First-principles data

Formula	Symmetry	Method	Result	experimental value
CdP4	P21/c	r²SCAN+rVV10	ρ_calc 3.85 g/cm3; decomposition energy (negative if stable) -30 meV per atom; cohesion energy 3.24 eV/atom	density 3.9 g/cm³ (monoclinic)
Ba2AuCdPb6	Amm2	r²SCAN	volume per atom 33 Å^3/atom	-
PbSnI4	C2/m	a calculation of effective masses (r²SCAN on HSE06+D3's structure, without spin-orbit coupling)	smallest principal effective mass of holes 0.64 m_e; largest principal effective mass of holes 1.17 m_e; VB1–VB2 splitting at the VBM 1.29 eV; smallest vertical gap to the next band up among states near the conduction band edge 0.34 eV; minimum splitting between the top two valence bands near the VBM 0.52 eV; energy of the lowest opposite-spin conduction state above the conduction band minimum 0.00 eV	-
KAsH2	Cm	r²SCAN	high-frequency dielectric constant ε∞ (r2SCAN) 3.38	-
Nb2S4IBr3	Cm	r²SCAN+rVV10	magnetic moment 0.0 μ_B/atom	-
Ca3CoScO6	R-3c	r²SCAN	ρ_calc 4.20 g/cm3; decomposition energy (negative if stable) -13 meV per atom; cohesion energy 5.89 eV/atom	-
Sr3Sc2O5Cl2	I4/mmm	r²SCAN, of the electrons alone, at long wavelengths	refractive index n 1.908; birefringence 0.038	-
Na3Hg6Sn4F23	C2	r²SCAN	volume per atom 18 Å^3/atom	-